Simulation summary

DFT-r2SCAN gives orthorhombic Ti2Rh5Au (Pbam, no. 55) an absolute value of the nuclear quadrupole coupling constant of gold of 87.7 MHz and a highest nuclear quadrupole resonance frequency of gold of 44.4 MHz.